Computed values

gaseous ZrCl2(OMe)2 (name: dichlorodimethoxozirconium) was studied in ωB97M-V//ωB97X-D3(BJ), where its O 2p character of the orbital vacated on vertical ionization equals 68 %, its H 1s character of the orbital vacated on vertical ionization equals 13 %, its Cl 3p character of the orbital vacated on vertical ionization equals 10 %, its C 2p character of the orbital vacated on vertical ionization equals 7 % and its r.m.s. radius of the orbital that loses an electron on vertical ionisation equals 2.3 angstrom. Within ωB97M-V//ωB97X-D3(BJ), gaseous IrF3(OH) (name: trifluoro(hydroxo)iridium) (remark: spin-contaminated) is found to have an O 2p character of the orbital vacated on vertical ionization of 63 %, an Ir 5d character of the orbital vacated on vertical ionization of 31 %, a F 2p character of the orbital vacated on vertical ionization of 6 % and a r.m.s. radius of the orbital that loses an electron on vertical ionisation of 1.4 angstrom. Within ωB97M-V//ωB97X-D3(BJ), gaseous OCH3 (name: methoxy radical) is found to have an O 2p character of the orbital vacated on vertical ionization of 80 %, a H 1s character of the orbital vacated on vertical ionization of 15 %, a C 2p character of the orbital vacated on vertical ionization of 4 % and a r.m.s. radius of the orbital that loses an electron on vertical ionisation of 1.2 angstrom. Within ωB97M-V//ωB97X-D3(BJ), gaseous CF3OH (name: trifluoromethanol) is found to have an O 2p character of the orbital vacated on vertical ionization of 76 %, a F 2p character of the orbital vacated on vertical ionization of 23 % and a r.m.s. radius of the orbital that loses an electron on vertical ionisation of 1.2 angstrom.